Computed values

| Formula | Case | Theory | Remark | Mean distance to the nearest neighbour [Å] | Distance between the film's outermost nuclei [Å] | Shortest distance between two atoms [Å] |
|---|---|---|---|---|---|---|
| CsCl-type MnV | (110) surface plane, film thickness 10.1 Å | GGA-PBEsol | doubtful | 2.405 | 8.006 | 2.338 |